r2SCAN gives the (010) face of monoclinic In₂AgTe₃I [Cm] (11.1 Å thick film) a surface formation energy of 0.33 J/m2.
SG4 predicts that the (100) face of tetragonal Tl₂PdBr₂Cl₄ [I4/mmm] (6.9 Å thick film) (remark: doubtful: it includes the strain energy of another functional's geometry) has a surface formation energy of 0.05 J/m2.
LDA predicts that the (0001) face of rhombohedral GaSb [R3̄m] (14.2 Å thick film) (remark: doubtful: it includes the strain energy of another functional's geometry) has a surface formation energy of 0.76 J/m2.
r2SCAN-L gives the (001) surface of V3B3C [Cmcm] (7.4 Å film) (remark: doubtful: it includes the strain energy of another functional's geometry) a surface formation energy of 3.38 J/m2.
r2SCAN+SOC predicts that the (100) surface of Hf5TiN5 [C2/m] (14.1 Å film) (remark: doubtful: it includes the strain energy of another functional's geometry) has a surface formation energy of 2.99 J/m2.
HSE06 gives the (110) surface of LaPd2GeSb [P4/nmm] (4.5 Å film) (remark: doubtful: it includes the strain energy of another functional's geometry) a surface formation energy of 1.03 J/m2.
r2SCAN gives the (100) surface of Sc2ZrIn [I4/mmm] (10.9 Å film) a surface formation energy of 1.44 J/m2.
HSE06 gives the (010) face of monoclinic ZnCd₂S₂Te [Cm] (4.1 Å thick film) a surface formation energy of 0.23 J/m2.
HISS predicts that the (110) surface of Ba3MgAg2 [P4/mmm] (11.4 Å film) (remark: doubtful: it includes the strain energy of another functional's geometry) has a surface formation energy of 0.38 J/m2.
r2SCAN gives the (100) face of monoclinic ordered GaAs₀.₅Sb₀.₅ [P2₁] (11.4 Å thick film) a surface formation energy of 0.19 J/m2.
PBEsol gives the (0001) surface of NpCl3 [P63/m] (10.5 Å film) a surface formation energy of 0.36 J/m2.
HSE06 gives the (010) face of monoclinic ordered GeS₀.₅Te₀.₅ [P2₁/m] (6.0 Å thick film) a surface formation energy of 0.26 J/m2.
r2SCAN gives the (100) face of tetragonal ordered Mg₀.₂₅Cd₀.₂₅Zn₀.₅O [I4̄m2] (11.1 Å thick film) a surface formation energy of 0.71 J/m2.
HSE06 gives the (112̄0) face of rhombohedral WVNb₂C₃ [R3m] (4.6 Å thick film) (remark: doubtful: it includes the strain energy of another functional's geometry) a surface formation energy of 3.08 J/m2.
BLYP predicts that the (11-20) surface of CaMgAu2 [R-3m] (7.0 Å film) (remark: doubtful: it includes the strain energy of another functional's geometry) has a surface formation energy of 0.71 J/m2.
r2SCAN+SOC gives the (112̄0) face of trigonal HgGeS [P3m1] (10.7 Å thick film) (remark: doubtful: it includes the strain energy of another functional's geometry) a surface formation energy of 0.21 J/m2.
PBEsol predicts that the (110) face of chalcopyrite InAgSe₂ [I4̄2d] (6.4 Å thick film) has a surface formation energy of 0.33 J/m2.
r2SCAN+SOC predicts that the (110) face of cubic AgPdZrMg [F4̄3m] (18.6 Å thick film) has a surface formation energy of 1.32 J/m2.
SevenNet-0 (machine-learned potential) predicts that the (0001) face of rhombohedral Cu₂Ni₂Ru [R3̄m] (10.2 Å thick film) has a surface formation energy of 1.16 J/m2.
MEAM (force field) gives the (110) face of tetragonal Ni₂FeMn₃ [P4/mmm] (6.0 Å thick film) a surface formation energy of 1.56 J/m2.
BLYP predicts that the (11-20) surface of ZrTiAs2 [R3m] (7.3 Å film) (remark: doubtful: it includes the strain energy of another functional's geometry) has a surface formation energy of 1.04 J/m2.
PBEsol predicts that the (10-10) surface of C14 Laves phase ScTc2 [P63/mmc] (9.0 Å film) has a surface formation energy of 2.36 J/m2.
HSE06 gives the (101̄0) face of hexagonal Mn₂Ge [P6₃/mmc] (14.2 Å thick film) (remark: doubtful: it includes the strain energy of another functional's geometry) a surface formation energy of 0.60 J/m2.
r2SCAN predicts that the (111) face of cubic Cu₃Si [Pm3̄m] (6.2 Å thick film) has a surface formation energy of 1.19 J/m2.